the aqueous cleavage of the Si-O bond of SiF3-OSi(OH)3 (a cluster model of SiO2) by F⁻, 3 further explicit waters, etchant at 1 mol/L, associative path; PBE0-D3(BJ)/SMD//B3LYP-D4 (remark: this method missed its lab check); free energy of the Si–O bond-breaking transition state TS4 relative to the isolated reactants at 25 °C: -2.5 kJ/mol; relative Gibbs energy of the post-reaction complex (25 °C, separated reactants as zero): -25.1 kJ/mol